Simulation summary

We ran MACE-MPA-0 (machine-learned potential) on beta-tungsten diphosphide (+1% biaxial strain in the (100) plane) and found that its lowest optical phonon at the zone centre (negative if imaginary) is 92.46 cm⁻¹.
We ran PBEsol on Cr3Ge (space group Pm-3m) and found that its lowest optical phonon at the zone centre (negative if imaginary) is 77.56 cm⁻¹.
When HfTaAl2 (space group Cmmm) (on the lattice of TiTaAl2) is calculated with PBEsol, the lowest optical phonon at the zone centre (negative if imaginary) is 82.20 cm⁻¹, the electron-phonon coupling constant λ is 0.554 and the electrons' mean free path at 300 K is 7.348 nm.
When Zn2HgBeTe4 (space group I-4) is calculated with PBEsol, the lowest optical phonon at the zone centre (negative if imaginary) is 42.51 cm⁻¹.
When VO2At (space group Cmcm) is calculated with rVV10, the lowest optical phonon at the zone centre (negative if imaginary) is 19.11 cm⁻¹.
We ran PBEsol on AuBaO2 (space group P63/mmc) (+1.12% shear strain between [0001] and [11-20]) and found that its lowest optical phonon at the zone centre (negative if imaginary) is 27.18 cm⁻¹.
We ran r2SCAN on Bi2O2Te (bismuth oxytelluride) (space group I4/mmm) (-1.6% biaxial strain in the (110) plane) and found that its lowest optical phonon at the zone centre (negative if imaginary) is 26.50 cm⁻¹.
We ran r2SCAN on GaAl5P6 (space group P-4m2) (at 2 GPa) (remark: doubtful: the differences between the cells may be largely numerical noise or rounding) and found that its lowest optical phonon at the zone centre (negative if imaginary) is 84.34 cm⁻¹.
When Zn4CdSe4Te (space group Cm) is calculated with PET-OMAD-S (machine-learned potential), the lowest optical phonon at the zone centre (negative if imaginary) is 45.65 cm⁻¹.
When Fe2Si (diiron silicide) (space group P-3m1) is calculated with PET-OMat-S (machine-learned potential), the lowest optical phonon at the zone centre (negative if imaginary) is 219.0 cm⁻¹.
We ran PBEsol on GaMnSi (space group I4/mmm) (+2% biaxial strain in the (001) plane, other dimensions held) and found that its lowest optical phonon at the zone centre (negative if imaginary) is 78.47 cm⁻¹.
We ran PBEsol on SnIrCa (space group P4/nmm) (-1.5% biaxial strain in the (001) plane) and found that its lowest optical phonon at the zone centre (negative if imaginary) is 87.10 cm⁻¹.
We ran PBEsol on hexagonal WC (space group P-6m2) (+4.5% shear strain between [0001] and [11-20]) and found that its lowest optical phonon at the zone centre (negative if imaginary) is 541.3 cm⁻¹.
We ran SG4 on TaHf3N (space group Pm-3m) and found that its lowest optical phonon at the zone centre (negative if imaginary) is 123.3 cm⁻¹.
We ran PET-MAD-S 1.6 (machine-learned potential) on Sc2MgZn (space group P4/mmm) and found that its lowest optical phonon at the zone centre (negative if imaginary) is 138.0 cm⁻¹.
When Al3Ga4PAs6 (space group R3m) (-3% uniaxial strain along [0001]) is calculated with PBEsol, the lowest optical phonon at the zone centre (negative if imaginary) is 36.11 cm⁻¹.
When Zn3Cu2La (space group P6/mmm) is calculated with SevenNet-l3i5 (machine-learned potential), the lowest optical phonon at the zone centre (negative if imaginary) is 73.26 cm⁻¹.
When Mg7Sn (space group Fm-3m) is calculated with PET-MAD-S 1.6 (machine-learned potential), the lowest optical phonon at the zone centre (negative if imaginary) is 96.09 cm⁻¹.
When Se (selenium) (space group C2/m) (at 4 GPa) is calculated with HSE06+D3(BJ), the lowest optical phonon at the zone centre (negative if imaginary) is -110.7 cm⁻¹.
We ran PET-OMat-S (machine-learned potential) on SnBaLi2Te2Se2 (space group Fmm2) and found that its lowest optical phonon at the zone centre (negative if imaginary) is 47.97 cm⁻¹.
We ran r2SCAN on AlMg2LiTe4 (space group I-42m) (at 1.5 GPa) and found that its lowest optical phonon at the zone centre (negative if imaginary) is 52.33 cm⁻¹, its mean electronic relative permittivity is 5.268, its long-wavelength refractive index (mean over directions) is 2.295 and its birefringence (extraordinary less ordinary index) is 0.025.
We ran r2SCAN on AgF2 (silver difluoride) (space group P21/c) (-0.5% biaxial strain in the (001) plane) and found that its lowest optical phonon at the zone centre (negative if imaginary) is 46.11 cm⁻¹.
When RuPtRhAl3 (space group Amm2) is calculated with PBEsol, the lowest optical phonon at the zone centre (negative if imaginary) is 81.42 cm⁻¹.
We ran SevenNet-0 (machine-learned potential) on Mn5MgSSe5 (space group Cm) (remark: not the ground state) and found that its lowest optical phonon at the zone centre (negative if imaginary) is 68.02 cm⁻¹.
We ran PET-MAD-S 1.6 (machine-learned potential) on MgCa2Si3 (space group R-3m) and found that its lowest optical phonon at the zone centre (negative if imaginary) is -256.4 cm⁻¹.
We ran HISS on Hg2Pt3 (space group P-3m1) and found that its lowest optical phonon at the zone centre (negative if imaginary) is 29.87 cm⁻¹.
We ran PBEsol on Cu2LiSbS4 (space group I-4) and found that its lowest optical phonon at the zone centre (negative if imaginary) is 73.76 cm⁻¹.
When TaMn4Rh (space group F-43m) is calculated with HSE06, the lowest optical phonon at the zone centre (negative if imaginary) is -110.8 cm⁻¹.
We ran r2SCAN on full-Heusler Ru2VSi (at 5 GPa) (remark: not the ground state) and found that its lowest optical phonon at the zone centre (negative if imaginary) is 266.4 cm⁻¹.
When Au5Mn (space group P-62m) (at 9 GPa) is calculated with PBEsol, the lowest optical phonon at the zone centre (negative if imaginary) is 61.59 cm⁻¹.
We ran LDA on solid hydrogen peroxide (HO) (space group P41212) and found that its lowest optical phonon at the zone centre (negative if imaginary) is 116.2 cm⁻¹.
We ran PBEsol on HfSr2O4 (space group Pbam) (-1.5% biaxial strain in the (001) plane) and found that its lowest optical phonon at the zone centre (negative if imaginary) is 60.27 cm⁻¹.